Calculated properties

## La2O3 (P-3m1)
PET-OMat-S (machine-learned potential) results
lowest optical phonon at the zone centre (negative if imaginary): 97.69 cm⁻¹

## lanthanum copper oxyselenide (P4/nmm, no. 129), +2% biaxial strain in the (001) plane
DFT-PBE results
lowest optical phonon at the zone centre (negative if imaginary): 24.24 cm⁻¹
mean electronic relative permittivity: 8.184
long-wavelength refractive index (mean over directions): 2.861

## Ge₂Ga₂Te₅ (P3̄m1, no. 164)
rVV10 results
lowest optical phonon at the zone centre (negative if imaginary): -60.54 cm⁻¹

## Sn2GeSeTe2 (P-3m1)
PET-OMat-S (machine-learned potential) results
lowest optical phonon at the zone centre (negative if imaginary): -58.24 cm⁻¹

## AuCuSnSb (P3m1, no. 156)
DFT-PBE results
lowest optical phonon at the zone centre (negative if imaginary): 69.46 cm⁻¹

## gamma-indium(II) selenide, -3% uniaxial strain along [0001]
PBE+D3(BJ) results
lowest optical phonon at the zone centre (negative if imaginary): 40.22 cm⁻¹

## GaAsP2S6 (R3)
rVV10 results
lowest optical phonon at the zone centre (negative if imaginary): 35.23 cm⁻¹

## CdCl2-type NiCl2 (R-3m), -3% biaxial strain in the (0001) plane
r²SCAN+rVV10 results
lowest optical phonon at the zone centre (negative if imaginary): 181.3 cm⁻¹

## HgZnTe2 (P3m1), on the lattice of CdZnTe2
MACE-MPA-0+D3(BJ) (machine-learned potential) results
lowest optical phonon at the zone centre (negative if imaginary): 30.04 cm⁻¹

## cubic double perovskite barium yttrium niobate
MACE-MPA-0 (machine-learned potential) results
lowest optical phonon at the zone centre (negative if imaginary): -93.36 cm⁻¹

## ordered MgS₀.₂₅Se₀.₅Te₀.₂₅ (Amm2, no. 38)
DFT (LDA) results
lowest optical phonon at the zone centre (negative if imaginary): 44.82 cm⁻¹
mean electronic relative permittivity: 4.933
long-wavelength refractive index (mean over directions): 2.221

## molybdenum(IV) telluride, two-dimensional crystal, +1.6% uniaxial strain in its plane, at right angles to a shortest lattice vector
Stillinger-Weber (force field) results
lowest optical phonon at the zone centre (negative if imaginary): 116.7 cm⁻¹

## GeBiSbS₄ (I4̄m2, no. 119)
SevenNet-0 (machine-learned potential) results
lowest optical phonon at the zone centre (negative if imaginary): -201.6 cm⁻¹

## Hg₃SSeTe (P3m1, no. 156), on the lattice of Cd3SSeTe
DFT-PBE results
lowest optical phonon at the zone centre (negative if imaginary): 16.11 cm⁻¹

## cubic strontium titanium oxide
PET-MAD-S 1.6 (machine-learned potential) results
lowest optical phonon at the zone centre (negative if imaginary): -67.67 cm⁻¹

## hexagonal Ag2O (P-3m1)
PET-MAD-S 1.6 (machine-learned potential) results
lowest optical phonon at the zone centre (negative if imaginary): 118.8 cm⁻¹